{"compound": "aluminum nitride (AlN)", "system": "Si-vacancy pair (SiAl–VN), charge -3, spin 1/2, about Cs symmetry, nucleus: Al with 3 N at 1.91 to 1.93 Å and 1 Si at 2.33 Å, 2.33 Å from the atom with the most spin, mean of 2 alike", "method": "PBEsol on HSE06 geometries", "remark": "the isotropic part lacks core polarization", "isotropic ²⁷Al HFCC [MHz]": 88.8, "²⁷Al anisotropic hyperfine constant b (A∥ = a + 2b) [MHz]": 8.04}